formula & symmetry & system & functional & strain energy per atom [meV per atom] & σ_uniaxial (tensile > 0) [GPa] \\
\hline
TaPd6Al & P4/mmm & +1% uniaxial strain along [001] & PET-OMat-S (machine-learned potential) & 0.648 & 1.428 \\